Calculated properties

Within r2SCAN, Mn_Hf in hafnon (hafnium orthosilicate) (N↑ − N↓ equivalent to 4 μB at q = +1 and 3 μB at q = 0) (remark: the spin is unsure; from an extrapolated curve; such values missed their lab check) is found to have a relaxation energy (charge +1, from the geometry of charge 0) of 0.55 eV and a Huang Rhys factor (charge +1, from the geometry of charge 0) of 12.

Mn_In in indium(III) phosphide (InP) (lowest-energy structure taken separately for each charge) was studied in HSE06, where its lowest principal value of the elastic dipole (positive if it expands the crystal) (charge 0) equals -6.6 eV, its middle principal value of the elastic dipole (positive if it expands the crystal) (charge 0) equals -1.5 eV and its highest principal value of the elastic dipole (positive if it expands the crystal) (charge 0) equals -1.0 eV.

Within r2SCAN+rVV10, a C atom (bonded to 3 H and Al; C-Al 1.97 Å) of intact adsorbed AlMe3 on low quartz SiO2(10-10) with 7.6 vicinal hydroxyls per nm² (adsorbed at an areal density of 0.76/nm²) is found to have a shortest bond length C-H of 1.09 Å, a longest bond length C-H of 1.10 Å and a height above the adsorbate-free surface's top heavy atom of 2.5 Å.

Within HSE06-D3(BJ)//r2SCAN+rVV10, the reaction SbH3(g) → SbH2* + H* (dissociative adsorption; SbH2 goes to the Ga atom and H to the Sb atom) at two bonded surface atoms (bare Ga and bare Sb) on clean (110) surface of GaSb (cell cross-section 1.58 nm² parallel to the surface) (remark: not checked against measurements) is found to have an adsorption energy before reaction (negative if bound) of -0.88 eV and a reaction energy (from the separated reactants to the product) of -0.62 eV.